According to r2SCAN, iron substituting for carbon in ZrC (space group Fm-3m) (remark: not checked against measurements) has a solution energy (against bulk Fe and diamond) of 5.35 eV.
According to binary-encounter-Bethe (BEB) theory on Hartree-Fock orbitals with an ωB97M-V threshold, gaseous SiMe3(NEt2) (name: (diethylamino)trimethylsilane) (remark: this method missed its lab check) has a peak total electron-impact ionization cross section of 24.8 Å².
According to LAK on r²SCAN geometries, an In atom (bonded to 5 O; to 6 O without the defect; 1.98 Å from the defect) at an O vacancy with one H 4.3 Å away (charge -1; as H on metal; the missing O was bonded to 2 In and 1 Ga; the metals nearest to the vacant site are In at 1.8 Å, In at 2.0 Å, In at 2.2 Å, In at 2.3 Å and In at 3.8 Å) in amorphous In-Ga oxide (In:Ga = 2:1) (remark: such values missed their lab check, which had only other elements; a learned potential made the glass; it may ionize in a larger cell; metals trap two of the electrons, and in HSE06 such forms are almost never as stable as charge +1) has a quadrupole coupling C_Q of ¹¹⁵In of -152 MHz.
According to PBEsol, a CuInP2S6-type monolayer of CuBiP2S6 in its polar form (the polar form is taken with its dipole pointing up, in an applied vertical field D/ε0, positive upward, atoms held fixed, steps are vacuum above minus below, without the applied field's own drop) (remark: not checked against measurements) has an electrostatic potential step at 2 V/nm of 1327.3 mV.
At the HISS level, technetium substituting for zirconium in m-ZrO2 (net spin 1 μB at charge -2 and 2 μB at charge -3) (remark: the spin is unsure; a lower electronic state was found; one charge is never the lowest (negative U); the host also self-traps holes; such values missed their lab check) shows a vertical emission energy if radiative (hole capture at charge -3) of 3.87 eV.
According to PBEsol, W_6 on clean C54 TiSi2(001) (lowest form found, unreacted with the surface) (remark: the same calculation in r2SCAN+rVV10 missed its lab check; rests on an intact structure that is metastable against reacting with the surface; the thin slab distorts; the surface is metastable, as it has a lower form) has a binding energy per atom against isolated adatoms (positive if bound) of 1.43 eV, an energy to detach one atom as an isolated adatom of 1.48 eV, an energy per atom relative to the bulk metal of 1.70 eV, a binding energy per atom against free atoms (positive if bound) of 7.45 eV, an energy to split into adsorbed clusters of 4 and 2 atoms of 1.72 eV and an energy to split into adsorbed clusters of 3 and 3 atoms of 2.14 eV.
At the rev-vdW-DF2 level, an ordered monolayer of the carboxylic acid C7H6O2 (R-COOH → RCOO* + H*, R = phenyl, H* on a surface anion) on hexagonal La2O3, clean (0001) surface (2.99 molecules per nm², 2 per cell) (remark: this kind of calculation missed its lab check; includes a rearrangement of the surface) shows a monolayer thickness (from the uncoated surface's top atom to the molecules', not counting H) of 5.0 Å.
At the r²SCAN+rVV10 level, polar orthorhombic (Pca21) ZrO2 with N on 3.12% of the anion sites and compensating vacancies on 1.56% of the O sites ((001) film at -2% biaxial strain, Zr32O61N2 cell, lowest unconstrained path found for polarization reversal in 32 formula units) shows a volume per cation site (at the transition state) of 33.07 Å³ and a computed band gap (at the transition state) of 3.88 eV.
At the r²SCAN on r²SCAN+rVV10 geometries level, the reaction Zn-O + H2O → Zn-OH + H-O of one molecule with one Zn-O bond in amorphous phase of ZnSnO3 (at one 2.06 Å bond picked as typical, with the attacked Zn bonded to 5 O, and the leaving O to 2 Sn and 2 Zn at angles of 104°, 109° and 110° to the bond) (remark: barely checked against measurements; a learned potential made the glass; other bonds change too; probably about 0.2 eV too low, to judge by coupled cluster on molecules; the search is unsure in glasses with a metal; the highest of 2 saddles; the H passes by way of another atom; the energy may include a settling of the glass; a higher saddle may lie on the way) shows a transition-state energy (relative to the free gas and the empty glass) of 1.53 eV.
According to PBEsol on HSE06 geometries, a fluorine–fluorine defect pair (F_O–F_O) in theta-Al2O3 (charge -1, spin 1/2, on the O site with 3 Al at a mean 1.83 Å and the O site with 3 Al at a mean 1.79 Å, about C1 symmetry, nucleus: Al with 3 O at 1.79 to 1.85 Å and 1 Al at 2.46 Å, 2.46 Å from the atom with the most spin) has a quadrupole coupling eQVzz/h of ²⁷Al of 12.4 MHz and a net spin on the atom (in its Voronoi cell) of 0.162 electrons.
At the optB88-vdW//rev-vdW-DF2 level, the reaction Ni(Me-amd)2* → Ni(Me-amd)* + Me-amd* on Al-terminated NiAl(100) (Me-amd: N,N'-dimethylacetamidinate) (remark: this method puts whole depositions too far uphill) shows a reaction energy (each species adsorbed separately) of -1.07 eV.
At the binary-encounter-Bethe (BEB) theory on G0W0 levels//ωB97X-D3(BJ) level, gaseous Mo(C4H6)(CO)4 (name: (butadiene)tetracarbonylmolybdenum) (remark: not checked against measurements) shows a peak total electron-impact ionization cross section of 28.7 Å² and an electron energy at the peak of the ionization cross section of 80 eV.
At the r²SCAN+rVV10 level, one N2 molecule in amorphous phase of CaMgSi2O6 (at one cell's bottleneck, in a ring of 2 Mg, 4 Si and 6 O atoms, centred 1.74 Å from the nearest atom of the undisturbed glass, closest contact N to Mg 2.38 Å) (remark: not checked against measurements; a learned potential made the glass; bonds of the glass change) shows a barrier to permeation (highest point of the easiest path through the glass, relative to the free gas) of 1.92 eV, a barrier to diffusion (highest point of the easiest path through the glass, relative to the lowest site) of 1.79 eV and a zero-point correction to the barrier to permeation of 0.07 eV.
According to optB86b-vdW on r²SCAN geometries, iron diffusing by the vacancy mechanism in Ta2N (space group P-31m) (on Ta's site, paired with a vacancy of Ta) (remark: not checked against measurements; activation energies built on it missed their lab check) has a migration barrier (within the (001) plane) of 3.03 eV, a upper bound on the migration barrier (in all three dimensions) of 3.33 eV and a top of the highest hop in which the guest moves (above the lowest guest-vacancy pair) of 1.89 eV.
According to r2SCAN, phosphorus substituting for selenium in cubic ZnSe (net spin 1 μB at charge 0 and 0 μB at charge -1) (remark: depends on the cell's size; such barriers missed their lab check, and real ones can be far lower) has a Marcus capture barrier (hole capture at charge -1) of 0.01 eV.
At the LAK on r²SCAN geometries level, a Ga atom (neighbours O at 1.83, 1.84, 1.85 and 1.92 Å; nearest metal Ga at 2.82 Å; 7.32 Å from the defect) at an O vacancy holding one H (charge 0; as H on metal; the missing O was bonded to 3 Ga; nearest metals Ga at 1.8 Å, Ga at 2.3 Å, Ga at 2.8 Å, Ga at 3.1 Å and Ga at 3.6 Å) in Ga2O3 (amorphous) (remark: not checked against measurements; a learned potential made the glass; the isotropic part lacks core polarization; this form is never the stable one in HSE06) shows an isotropic ⁶⁹Ga hyperfine coupling of 63.6 MHz, a principal ⁶⁹Ga hyperfine value (smallest in size) of 62.0 MHz, a principal ⁶⁹Ga hyperfine value (middle in size) of 62.2 MHz and a principal ⁶⁹Ga hyperfine value (largest in size) of 66.6 MHz.
At the harmonic transition-state theory on RPBE//rev-vdW-DF2 level, Mo(C6H6)(CO)3* → Mo(CO)3* + C6H6* on NH/Mo(110) (NH precoverage = 9.1 nm⁻²) (1.75 nm² cell) (remark: counts from the reactant's rearranged layer; the top may be too high, as its layer is in a higher form than the reactant's; only an estimate, as no saddle converged; may be too fast, as any rise to the separated fragments isn't counted) shows a log10 of the reaction probability per collision from the gas (300 °C, if the layer doesn't block it) of -16.3.
At the r²SCAN+rVV10 with HSE06 band edges level, iridium substituting for indium in In3AlAs4 (space group P-43m) (an ordered alloy, with the pure elements as reservoirs) (remark: not checked against measurements) shows a formation energy with Fermi level in mid gap of 2.39 eV and a most stable charge with Fermi level in mid gap of 1 e.
According to HSE06, a titanium–carbon defect pair (Ti_Si–C_Si) in β-Si3N4 (space group P63/m) (in its lowest form at each charge) (remark: its two charges lie on unlike sites or axes; not checked against measurements) has a transition level above valence band (0/-1) of 3.37 eV, a pressure coefficient of the transition level's height above the valence band (0/-1) of 46 meV/GPa and a pressure coefficient of the transition level's depth below the conduction band (0/-1) of -32 meV/GPa.
According to r²SCAN+rVV10, a C atom (bonded to H and 2 C, and to Ru of the surface; C-C 1.44 to 1.46 Å, C-surface Ru 2.24 Å) of intact adsorbed Ru(acac)3 on uncovered (0001) face of ruthenium (coverage 0.63 per nm²) (remark: partly dissociated, with a bond stretched by over 18%) has a bond length C-H of 1.09 Å and a height above the adsorbate-free surface's top heavy atom of 2.2 Å.
According to r²SCAN-D4/SMD//B3LYP-D4, aqueous-phase Ge-O bond scission by HF in the SiGe oxide model cluster Ge(OH)3-OSiH3 (no further explicit waters, etchant at 1 mol/L, an alternative to the lowest path found, associative path) (remark: this method missed its lab check) has a Gibbs energy barrier at 25 °C (largest rise from the reactants or any minimum reached first) of 75.0 kJ/mol.
At the rev-vdW-DF2 level, CH3CH(CH3)NCHCHNC(CH3)CH3* on Ni(111) (remark: this method missed its lab check) shows a formation energy (against CH4(g), NH3(g) and H2(g)) of 6.00 eV.
At the RPBE on rescaled r²SCAN geometries level, Ar trapped at a vacancy of Ti in TiSi (space group Pnma) (Ar next to 7 Si and 4 Ti) (remark: not checked against measurements; the small cell strains the interstitial, raising its energy) shows a binding energy of interstitial Ar to the vacancy (positive if they attract, without zero-point energy) of 4.27 eV and a binding energy of interstitial Ar to the vacancy (positive if they attract, with zero-point energy from r2SCAN) of 4.28 eV.
At the PBEsol on r²SCAN geometries level, Na migration by the vacancy mechanism in NbN (space group P-6m2) (on Nb's site, paired with a vacancy of Nb) (remark: the same calculation in r2SCAN missed its lab check; a structure wasn't relaxed in its final electronic state) shows an activation energy of diffusion at a fixed vacancy concentration of 2.00 eV.